Simulation summary

dissociation of adsorbed Si2H6 into 2 adsorbed SiH3 on Mo(110) at a F precoverage of 7.1 nm⁻² (slab area 1.12 × 10⁻¹⁴ cm² per cell) was studied in harmonic transition-state theory on optB88-vdW//rev-vdW-DF2 (remark: the same calculation in rev-vdW-DF2 missed its lab check on clean surfaces' barriers; the layer rearranges into a higher form than its reference, and a lower one may exist; further bonds break past the saddle), where its base-10 logarithm of the reaction probability per incident gas molecule at 300 °C, if not blocked by the layer equals 0.0.